A Zn atom (with a share of the trapped electrons; neighbours O at 1.90 and 2.01 Å; nearest metal Zn at 2.38 Å; 1.88 Å from the defect) at an O vacancy (charge 0; the missing O was bonded to 4 Zn; nearest metals Zn at 1.8 Å, Zn at 1.8 Å, Zn at 1.9 Å, Zn at 3.0 Å and Ga at 3.3 Å) in amorphous oxide of Ga and Zn in the atomic ratio 1:1 was studied in r²SCAN (remark: not checked against measurements; a learned potential made the glass; with the core hole its sign may differ), where its initial-state Zn 1s binding-energy shift (relative to its element's mean in the defect-free film) equals 0.93 eV and its initial-state Zn 1s binding-energy shift (relative to the same atom without the defect) equals 0.55 eV.
A Zn atom (bonded to 4 O; 2.42 Å from the defect) at interstitial H (charge -1; as a hydroxyl; nearest metals Zn at 2.4 Å, Ga at 2.4 Å, Zn at 2.5 Å, Zn at 2.7 Å and Zn at 2.7 Å) in amorphous oxide of Ga and Zn in the atomic ratio 1:5 was studied in r²SCAN (remark: not checked against measurements; a learned potential made the glass; metals trap two of the electrons, and in HSE06 such forms are almost never as stable as charge +1; includes a lasting rearrangement of the glass; without the cell's charged background, about 0.2 eV higher per unit of positive charge; with the core hole its sign may differ), where its initial-state Zn 1s binding-energy shift (relative to its element's mean in the defect-free film) equals 0.25 eV and its initial-state Zn 1s binding-energy shift (relative to the same atom without the defect) equals 0.24 eV.
A Zn atom (bonded to 4 O; 3.97 Å from the defect) at interstitial H (charge -1; as H on metal; nearest metals Zn at 1.7 Å, Zn at 1.7 Å, Zn at 1.9 Å, Zn at 3.1 Å and Zn at 3.2 Å) in amorphous oxide of In and Zn in the atomic ratio 1:5 was studied in r²SCAN (remark: not checked against measurements; a learned potential made the glass; usually not the lowest form at this charge; without the cell's charged background, about 0.2 eV higher per unit of positive charge; with the core hole its sign may differ), where its initial-state Zn 1s binding-energy shift (relative to its element's mean in the defect-free film) equals 0.21 eV and its initial-state Zn 1s binding-energy shift (relative to the same atom without the defect) equals 0.23 eV.
A Zn atom (neighbours O at 1.92, 1.94, 1.96 and 2.10 Å; nearest metal Zn at 3.05 Å; 1.87 Å from the defect) at an O vacancy (charge +2; the missing O was bonded to 1 In, 1 Ga and 2 Zn; nearest metals Zn at 1.9 Å, Zn at 2.2 Å, Ga at 2.4 Å, In at 2.6 Å and Zn at 3.1 Å) in amorphous In-Ga-Zn oxide (In:Ga:Zn = 5:1:6) was studied in r²SCAN (remark: not checked against measurements; a learned potential made the glass; without the cell's charged background, about 0.2 eV higher per unit of positive charge; with the core hole its sign may differ), where its initial-state Zn 1s binding-energy shift (relative to its element's mean in the defect-free film) equals 0.27 eV and its initial-state Zn 1s binding-energy shift (relative to the same atom without the defect) equals 0.40 eV.
Within r²SCAN, a Zn atom (bonded to 3 O; to 4 O without the defect; 3.00 Å from the defect) at interstitial H (charge -1; as a hydroxyl; nearest metals Zn at 2.4 Å, Ga at 2.6 Å, Zn at 2.6 Å, Ga at 2.6 Å and Zn at 3.0 Å) in amorphous oxide of Ga and Zn in the atomic ratio 1:2 (remark: not checked against measurements; a learned potential made the glass; metals trap two of the electrons, and in HSE06 such forms are almost never as stable as charge +1; without the cell's charged background, about 0.2 eV higher per unit of positive charge; with the core hole its sign may differ) is found to have an initial-state Zn 1s binding-energy shift (relative to its element's mean in the defect-free film) of 0.35 eV and an initial-state Zn 1s binding-energy shift (relative to the same atom without the defect) of 0.54 eV.
A Zn atom (bonded to 4 O; 3.49 Å from the defect) at an O vacancy holding two H (charge +2; as one H on metal and a hydroxyl; the missing O was bonded to 2 In and 2 Zn; nearest metals Zn at 1.9 Å, In at 2.2 Å, In at 2.5 Å, Zn at 2.6 Å and Ga at 3.3 Å) in a-InGaZnO (In:Ga:Zn = 1:1:2) was studied in r²SCAN (remark: not checked against measurements; a learned potential made the glass; without the cell's charged background, about 0.2 eV higher per unit of positive charge; with the core hole its sign may differ), where its initial-state Zn 1s binding-energy shift (relative to its element's mean in the defect-free film) equals -0.49 eV and its initial-state Zn 1s binding-energy shift (relative to the same atom without the defect) equals 0.06 eV.
Within r²SCAN, a Zn atom (bonded to 4 O; 2.99 Å from the defect) at an O vacancy holding two H (charge 0; as two H on metals; the missing O was bonded to 4 Zn; nearest metals Zn at 1.8 Å, Zn at 2.1 Å, Zn at 2.4 Å, Zn at 2.8 Å and Ga at 3.4 Å) in a-InGaZnO (In:Ga:Zn = 1:3:6) (remark: not checked against measurements; a learned potential made the glass; with the core hole its sign may differ) is found to have an initial-state Zn 1s binding-energy shift (relative to its element's mean in the defect-free film) of -0.15 eV and an initial-state Zn 1s binding-energy shift (relative to the same atom without the defect) of 0.27 eV.
A Zn atom (bonded to 4 O; 3.88 Å from the defect) at interstitial H (charge -1; as a hydroxyl; nearest metals In at 2.4 Å, In at 2.7 Å, In at 2.7 Å, In at 3.3 Å and In at 3.4 Å) in amorphous oxide of In and Zn in the atomic ratio 2:1 was studied in r²SCAN (remark: not checked against measurements; a learned potential made the glass; it may ionize in a larger cell; metals trap two of the electrons, and in HSE06 such forms are almost never as stable as charge +1; without the cell's charged background, about 0.2 eV higher per unit of positive charge; with the core hole its sign may differ), where its initial-state Zn 1s binding-energy shift (relative to its element's mean in the defect-free film) equals 0.10 eV and its initial-state Zn 1s binding-energy shift (relative to the same atom without the defect) equals -0.20 eV.